Task: estimate the DFT (r2SCAN) result for yttrium trifluoride (space group No. 194).
Answer: electron DOS effective mass 6.1 mₑ, CB effective density of states at 300 K 3.7e+20 cm⁻³, spacing of the two lowest CBs 0.00 eV, effective mass (holes) 2.7 mₑ, hole density-of-states effective mass 4.1 mₑ and N$_{v}$ at 300 K 2.1e+20 cm⁻³

Task: estimate the r²SCAN+rVV10 result for LaPuCl6 (space group P-6).
Answer: electron DOS effective mass 8.9 mₑ, CB effective density of states at 300 K 6.6e+20 cm⁻³, energy offset of the next same-spin conduction band 0.09 eV, absolute energy difference between the majority- and minority-spin conduction band edges 1.63 eV, effective mass (holes) 41 mₑ and hole density-of-states effective mass 14 mₑ

Task: estimate the r²SCAN+U+rVV10 result for CaMnInBr5 (space group C2/c).
Answer: electron DOS effective mass 2.7 mₑ, CB effective density of states at 300 K 1.1e+20 cm⁻³, energy offset of the next same-spin conduction band 0.18 eV, effective mass (holes) 1.8 mₑ, hole density-of-states effective mass 2.1 mₑ and N$_{v}$ at 300 K 7.5e+19 cm⁻³

Task: estimate the DFT (r2SCAN) result for Ag$_{3}$GaS$_{3}$ (space group No. 14).
Answer: electron DOS effective mass 0.19 mₑ, CB effective density of states at 300 K 2e+18 cm⁻³, spacing of the two lowest CBs 1.08 eV, effective mass (holes) 0.78 mₑ, hole density-of-states effective mass 0.90 mₑ and N$_{v}$ at 300 K 2.1e+19 cm⁻³

Task: estimate the r²SCAN+U result for MnAuPaO$_{6}$ (space group No. 102).
Answer: electron DOS effective mass 3.8 mₑ, CB effective density of states at 300 K 1.9e+20 cm⁻³, energy offset of the next same-spin conduction band 0.00 eV, effective mass (holes) 1.4 mₑ, hole density-of-states effective mass 4.0 mₑ and N$_{v}$ at 300 K 2e+20 cm⁻³

Q: What does r²SCAN+U give for orthorhombic gadolinium manganite?
A: The electron DOS effective mass is 2.1 mₑ, the CB effective density of states at 300 K is 7.6e+19 cm⁻³, the energy offset of the next same-spin conduction band is 0.69 eV, the absolute energy difference between the majority- and minority-spin conduction band edges is 1.94 eV, the effective mass (holes) is 2.7 mₑ and the hole density-of-states effective mass is 2.8 mₑ.

Q: What does r²SCAN+rVV10 give for C15H11ClO2 (space group P-1)?
A: The electron DOS effective mass is 6.2 mₑ, the CB effective density of states at 300 K is 3.9e+20 cm⁻³, the spacing of the two lowest CBs is 0.18 eV, the effective mass (holes) is 4.0 mₑ, the hole density-of-states effective mass is 4.6 mₑ and the N$_{v}$ at 300 K is 2.5e+20 cm⁻³.

Task: estimate the DFT (r2SCAN) result for Sr3InN3 (space group P63/m).
Answer: electron DOS effective mass 0.23 mₑ, CB effective density of states at 300 K 2.7e+18 cm⁻³, spacing of the two lowest CBs 1.28 eV, effective mass (holes) 1.4 mₑ, hole density-of-states effective mass 4.9 mₑ and N$_{v}$ at 300 K 2.7e+20 cm⁻³

Q: What does DFT (r2SCAN) give for NaMg(SO$_{4}$)F (space group No. 15)?
A: The electron DOS effective mass is 0.52 mₑ, the CB effective density of states at 300 K is 9.3e+18 cm⁻³, the spacing of the two lowest CBs is 2.45 eV, the effective mass (holes) is 9.4 mₑ, the hole density-of-states effective mass is 11 mₑ and the N$_{v}$ at 300 K is 8.7e+20 cm⁻³.

Task: estimate the r²SCAN+U result for RaCuFeF$_{7}$ (space group No. 5).
Answer: electron DOS effective mass 14 mₑ, CB effective density of states at 300 K 1.4e+21 cm⁻³, energy offset of the next same-spin conduction band 0.00 eV, effective mass (holes) 13 mₑ, hole density-of-states effective mass 9.9 mₑ and N$_{v}$ at 300 K 7.8e+20 cm⁻³

Q: What does r²SCAN+U give for SrMn$_{2}$O$_{4}$ (space group No. 57)?
A: The electron DOS effective mass is 2.6 mₑ, the CB effective density of states at 300 K is 1.1e+20 cm⁻³, the energy offset of the next same-spin conduction band is 0.02 eV, the effective mass (holes) is 9.6 mₑ, the hole density-of-states effective mass is 16 mₑ and the N$_{v}$ at 300 K is 1.6e+21 cm⁻³.

Task: estimate the r²SCAN+U result for Cu$_{2}$CoGaO$_{4}$ (space group No. 164).
Answer: electron DOS effective mass 5.2 mₑ, CB effective density of states at 300 K 3e+20 cm⁻³, spacing of the two lowest CBs 0.80 eV, effective mass (holes) 3.2 mₑ, hole density-of-states effective mass 21 mₑ and N$_{v}$ at 300 K 2.5e+21 cm⁻³

Q: What does r²SCAN+rVV10 give for Ba$_{4}$Tb$_{2}$Cd$_{3}$S$_{10}$ (space group No. 36)?
A: The electron DOS effective mass is 0.57 mₑ, the CB effective density of states at 300 K is 1.1e+19 cm⁻³, the spacing of the two lowest CBs is 0.00 eV, the effective mass (holes) is 1.5 mₑ, the hole density-of-states effective mass is 2.3 mₑ and the N$_{v}$ at 300 K is 8.6e+19 cm⁻³.

Q: What does DFT (r2SCAN) give for CuBeAsO$_{4}$ (space group No. 82)?
A: The electron DOS effective mass is 0.44 mₑ, the CB effective density of states at 300 K is 7.4e+18 cm⁻³, the spacing of the two lowest CBs is 3.42 eV, the effective mass (holes) is 7.8 mₑ, the hole density-of-states effective mass is 17 mₑ and the N$_{v}$ at 300 K is 1.7e+21 cm⁻³.

Task: estimate the DFT (r2SCAN) result for Na$_{5}$ClF$_{4}$ (space group No. 12).
Answer: electron DOS effective mass 0.54 mₑ, CB effective density of states at 300 K 9.9e+18 cm⁻³, spacing of the two lowest CBs 2.05 eV, effective mass (holes) 1.4 mₑ, hole density-of-states effective mass 9.1 mₑ and N$_{v}$ at 300 K 6.9e+20 cm⁻³

Q: What does r²SCAN+rVV10 give for K$_{3}$DyY$_{2}$Se$_{6}$ (space group No. 12)?
A: The electron DOS effective mass is 1.4 mₑ, the CB effective density of states at 300 K is 4.1e+19 cm⁻³, the spacing of the two lowest CBs is 0.37 eV, the effective mass (holes) is 0.71 mₑ, the hole density-of-states effective mass is 1.4 mₑ and the N$_{v}$ at 300 K is 4.1e+19 cm⁻³.